Compound	Symmetry	Case	Method	Result
AgThNTe	P4/nmm	(102) surface	r2SCAN	valence band maximum below the vacuum level 4.06 eV
HgFeO$_{3}$	R$\bar{3}$c	-	r2SCAN	mean atomic volume 10.9 Å³/atom